First-principles data

According to rev-vdW-DF2, AuAlS2 (R-3m) has a calculated band gap of 1.60 eV.
At the DFT-r2SCAN level, SrSc2HfO6 (P-3m1, #164) (remark: without LO-TO splitting) shows a top optical phonon of 810 cm-1.
At the DFT-HSE06 level, MgMoTeO6 (magnesium telluromolybdate) (P312, #149) (on the lattice of MgMnTeO6) shows a calculated smallest direct gap of 1.441 eV.
At the DFT-HSE06 level, SrMg2P2 (I4/mmm, #139) shows a volume of 22.5 Å³/atom.